Simulation summary

K<sub>2</sub>TeBr<sub>4</sub>I<sub>2</sub> (I4/m), (001) biaxial strain, ε = +1.5% by PBEsol (remark: without LO-TO splitting) => top optical phonon 181 cm⁻¹
GeO<sub>2</sub> (germania) (Pna2<sub>1</sub>) by r2SCAN => shear modulus (Hill average) 20.72 GPa, Young's modulus (Hill average) 47.26 GPa, Poisson's ratio (Hill average) 0.141, longitudinal speed of sound in a polycrystal 3.632 km/s, transverse speed of sound in a polycrystal 2.349 km/s [experiment: GeO2 (amorphous): shear modulus = 18 GPa, Young's modulus = 43 GPa; GeO2 (amorphous, vitreous): Poisson's ratio = 0.19 (77 K); GeO2 (rutile, P42/mnm): longitudinal speed of sound = 8.56 km/s (298 K), transverse speed of sound = 4.9 km/s (298 K)]
COTe (R3m) by HSE06+D3 => density 2.852 g/cm³, mean distance to the nearest neighbour 1.413 Å, mean distance from the Te site to its first shell of neighbours 1.926 Å
Nb<sub>2</sub>ZnC (P6<sub>3</sub>/mmc) by rVV10 => energy of formation -0.38 eV per atom
CdVO<sub>3</sub> (Cmcm) by HSE06 (remark: without LO-TO splitting) => top optical phonon 989 cm⁻¹
antiperovskite Mn3InN (Pm-3m) by HSE06 (remark: without LO-TO splitting) => top optical phonon 423 cm⁻¹
NaBTiO<sub>4</sub> (I-4) by PET-OMat-S (machine-learned potential) => volume 13.1 Å³ per atom
RbClF<sub>2</sub> (R-3m), constrained to the KClF<sub>2</sub> lattice by HSE06 => calculated smallest direct gap 5.506 eV
RbKN<sub>2</sub>F (C2/m) by LDA => density of states within about 0.4 eV of the Fermi level 0.356 states/eV per atom, energy of mixing from K2N2F and Rb2N2F in the C2/m structure 6.26 meV/atom
La<sub>3</sub>YLu<sub>2</sub>Sb<sub>3</sub>Bi<sub>3</sub> (Cm) by r2SCAN => calculated band gap 0.00 eV
Ag2ZnSnTe4 (I-4), +2.25% biaxial strain in the (001) plane, other dimensions held by HSEsol => calculated band gap 0.78 eV
Au3AgZn4 (R-3m), at 20 GPa by PBEsol (remark: without LO-TO splitting) => top optical phonon 209 cm⁻¹
LaAuSe<sub>2</sub> (Pnnm) by SevenNet-l3i5 (machine-learned potential) => bulk modulus 37 GPa
Al<sub>4</sub>Se<sub>3</sub>SH<sub>4</sub> (P1) by r2SCAN+D3(BJ) => highest zone-centre vibration of the computed cell 4365 cm⁻¹
Y<sub>2</sub>NBi (P4/nmm), (110) biaxial strain, ε = -1% by HSE12+SOC => calculated band gap 0.00 eV
TaPt3 (Pm-3m), on the lattice of TaRu3 by PBEsol => density of states within about 0.2 eV of the Fermi level 1.149 states/eV per atom, mean Fermi velocity 2.825 10⁵ m/s, Drude plasma energy (mean over directions) 4.740 eV, resistivity times mean free path, ρλ (mean over directions) 7.313 10⁻¹⁶ Ω m²